Calculated properties

## ordered W0.5Mo0.5O3, nanosheet
DFT (LDA) results
calculated VBM–CBM gap: 1.24 eV

## TiMoH (space group Amm2)
DFT (LDA) results
density of states within about 0.2 eV of the Fermi energy: 0.666 states/eV per atom
average Fermi velocity: 4.091 10⁵ m/s

## orthorhombic CoPd3Ni2 (space group Amm2), biaxial ε∥ = +1%, (001) plane
DFT-PBEsol results
net magnetization: 0.74 μB/atom

## hexagonal Ru6MoSi6 (space group P6/mmm)
DFT-PBEsol results
atomic volume: 13.9 Å³/atom